Calculated properties

1. 4H-SiC (P63mc), Ga on Si's site next to interstitial C, 4H polytype, charge 0, spin 1/2, on the quasi-cubic site of Si, about Cs symmetry, nucleus: C with 3 Si at 1.85 to 1.86 Å and 1 Ga at 1.96 Å, 2.86 Å from the atom with the most spin, mean of 2 alike: PBEsol on HSE06 geometries isotropic ¹³C hyperfine coupling a 8.31 MHz, axial ¹³C hyperfine coupling b (A∥ = a + 2b) 1.18 MHz, net spin on the atom (in its Voronoi cell) 0.010 electrons
2. diamond (carbon), defect pair of substitutional Al and substitutional Mg, charge 0, spin 1/2, about Cs symmetry, nucleus: C with 4 C at 1.53 to 1.55 Å, 2.43 Å from the atom with the most spin, mean of 4 alike: HSE06 hybrid DFT isotropic ¹³C hyperfine coupling a 10.9 MHz, axial ¹³C hyperfine coupling b (A∥ = a + 2b) 3.11 MHz, net spin on the atom (in its Voronoi cell) 0.021 electrons, net s spin on the atom (in its PAW sphere) 0.002 electrons, net p spin on the atom (in its PAW sphere) 0.015 electrons